Compound & System & Method & Result \\
\hline
reactant complex of the gas-phase abstraction MoHCp(CO)3 + O → MoCp(CO)3 + OH & on the triplet surface & ωB97X-D3(BJ) & Mo-H distance (bond that the reaction breaks) 1.72 Å; Mo-H Mayer bond order (bond that the reaction breaks) 0.88; O-H distance (bond that the reaction forms) 2.63 Å; O-H Mayer bond order (bond that the reaction forms) 0.03 \\
transition state of the gas-phase protolysis MoH2(EtCp)2 + CH3OH → MoH(CH3O)(EtCp)2 + H2 & on the singlet potential energy surface & ωB97X-D3(BJ) & Mo-H distance (breaking bond) 2.39 Å; Mo-H Mayer bond order (breaking bond) 0.33; H-O distance (breaking bond) 1.36 Å; H-O Mayer bond order (breaking bond) 0.24; Mo-O distance (forming bond) 2.69 Å; Mo-O Mayer bond order (forming bond) 0.31 \\